Simulation summary

Formula; Space group; System; Theory; Formation energy [eV/atom]; experiment
tetragonal Mg4Ag5In; P4/mmm; -; DFT-r2SCAN; -0.18; -
monoclinic SrAlTaO5; C2/c; -; DFT-r2SCAN; -3.32; -
trigonal Sr2SF2; P-3m1; -; DFT-r2SCAN; -3.50; -
rhombohedral BiFeO3; R3c; -; DFT-r2SCAN; -1.48; -
ScGaO3; P63/mmc; -; DFT-r2SCAN; -2.96; -
orthorhombic ThPd; Cmcm; -; DFT-r2SCAN; -0.76; -
monoclinic Co2GeAs; P21/c; -; DFT-r2SCAN; -0.17; -
RhZn; Pm-3m; -; DFT-r2SCAN; -0.44; -
K2HgO2; I4/mmm; -; DFT-HSE06; -1.05; -
CuAl2-type Ta2Ni; I4/mcm; -; DFT-r2SCAN; -0.26; -
triclinic CaAl2Si6O16; P1; -; DFT-r2SCAN; -3.10; CaAl2Si6O16 (phase not stated): formation enthalpy -1828 kcal/mol (298 K)
hexagonal Ti3Ge; P63/mmc; spin polarization neglected; DFT-r2SCAN; -0.43; -
monoclinic Sr2Bi2O2S3; C2/m; -; DFT-HSE06; -1.58; -
monoclinic Na2ZnO2; P21/c; -; DFT-r2SCAN; -1.56; Na2ZnO2 (phase not stated): formation enthalpy -188 kcal/mol, or -1.63 eV/atom (298 K)
tetragonal Gd2Os; I4/mmm; -; r2SCAN+rVV10; -0.13; -
tetragonal Co3Al2Si; P4/mmm; -; DFT-r2SCAN; -0.52; -